DFT results

[r²SCAN+rVV10] (111)-oriented polar orthorhombic ZrO2 (space group Pca2_1) between short-circuited (0001)-oriented ruthenium electrodes, 6 cation planes thick, hcp Ru strained to fit the film, abrupt single-domain model, polarization counted from cubic fluorite, polarized from bottom to top, with one O vacancy just above cation plane 1 from the bottom (by its place in the cubic fluorite), on a site that is fourfold in the bulk, one per 46 Å², neutral cell, planes counted from the interface that the polarization points away from (remark: not checked against measurements): out-of-plane polar cation-anion offset in cation plane 1 = -0.14 Å, out-of-plane polar cation-anion offset in cation plane 2 = 0.20 Å, out-of-plane polar cation-anion offset in cation plane 3 = 0.18 Å, out-of-plane polar cation-anion offset in cation plane 4 = 0.19 Å, out-of-plane polar cation-anion offset in cation plane 5 = 0.19 Å, out-of-plane polar cation-anion offset in cation plane 6 = 0.24 Å